a-InGaZnO (In:Ga:Zn = 4:2:3), O atom (bonded to 2 In and 2 Zn; 3.28 Å from the defect) at interstitial H (charge +1; as a hydroxyl; nearest metals Ga at 2.5 Å, In at 2.5 Å, In at 2.6 Å, Ga at 2.7 Å and In at 2.8 Å) / HSE06 on r²SCAN geometries (remark: such values missed their lab check; a learned potential made the glass) / ¹⁷O NMR quadrupolar coupling parameter C_Q: 2.08 MHz
amorphous InGaZnO4, O atom (bonded to 1 In, 1 Ga and 1 Zn; 3.82 Å from the defect) at interstitial H (charge -1; as H on metal; nearest metals Ga at 1.6 Å, Ga at 2.1 Å, Zn at 3.3 Å, In at 3.3 Å and Ga at 3.3 Å) / LAK on r²SCAN geometries (remark: such values missed their lab check; a learned potential made the glass; usually not the lowest form at this charge) / ¹⁷O NMR quadrupolar coupling parameter C_Q: 3.35 MHz
amorphous indium-gallium oxide (2:1 In:Ga), O atom (bonded to 2 In and 2 Ga at 1.87 to 2.62 Å), quenched sample no. 2, free of defects / HSE06 on r²SCAN geometries (remark: such values missed their lab check; a learned potential made the glass) / ¹⁷O NMR quadrupolar coupling parameter C_Q: -3.20 MHz
amorphous gallium-zinc oxide (1:5 Ga:Zn), O atom (bonded to 1 Ga and 2 Zn; 1.76 Å from the defect) at interstitial H (charge +1; as a hydroxyl; nearest metals Zn at 2.3 Å, Zn at 2.4 Å, Zn at 2.5 Å, Zn at 2.7 Å and Zn at 3.0 Å) / LAK on r²SCAN geometries (remark: such values missed their lab check; a learned potential made the glass) / ¹⁷O NMR quadrupolar coupling parameter C_Q: -3.71 MHz
amorphous In-Ga-Zn oxide (In:Ga:Zn = 5:1:3), O atom (bonded to 4 In at 2.08 to 2.31 Å) (the lower in coupling of 2 such), defect-free, quenched sample 3 / HSE06 on r²SCAN geometries (remark: such values missed their lab check; a learned potential made the glass; the sign means little, as η is near 1) / ¹⁷O NMR quadrupolar coupling parameter C_Q: -2.62 MHz
am-Ga₂O₃, O atom (bonded to 3 Ga; 3.38 Å from the defect) at an O vacancy holding one H (charge -1; as H on metal; the missing O was bonded to 4 Ga; nearest metals Ga at 1.9 Å, Ga at 2.1 Å, Ga at 2.2 Å, Ga at 2.3 Å and Ga at 3.2 Å) / DFT (r2SCAN) (remark: such values missed their lab check; a learned potential made the glass; metals trap two of the electrons, and in HSE06 such forms are almost never as stable as charge +1) / ¹⁷O NMR quadrupolar coupling parameter C_Q: 3.62 MHz / electric field gradient asymmetry parameter: 0.59
a-InGaZnO (In:Ga:Zn = 3:1:2), O atom (bonded to 3 In and 1 Zn at 1.94 to 2.24 Å), quenched sample no. 6, free of defects / r²SCAN with semicore states (remark: such values missed their lab check; a learned potential made the glass) / ¹⁷O NMR quadrupolar coupling parameter C_Q: 1.94 MHz